NaLi3H4 in Pm-3m
functional: PBEsol
isotropic shear modulus μ (Hill approximation): 33.43 GPa
E_VRH: 74.70 GPa
maximum zone-centre phonon frequency ω_max of the modelled cell: 1140 cm⁻¹
ΔH_mix relative to LiH (Fm-3m) and NaH (Fm-3m): 58.73 meV atom⁻¹
VRH Poisson's ratio: 0.117
polycrystalline longitudinal elastic wave velocity v_l: 8.639 km/s

ScPtZn2 in Fm-3m
functional: r2SCAN
ΔE_f: -0.73 eV/atom

Ti3Mo2Cu in P4/mmm
functional: optPBE-vdW
bulk modulus K: 146 GPa

Zr2GaC in R3m
functional: N12
DOS within ~0.2 eV of E_F: 0.359 states/eV per atom
average Fermi velocity: 4.745 10⁵ m/s
direction-averaged Drude plasma frequency: 3.918 eV
ab-plane unscreened plasma frequency: 4.609 eV
Drude ħω_p (c-axis component): 1.889 eV
⟨ρλ⟩ (orientational average): 18.31 10⁻¹⁶ Ω m²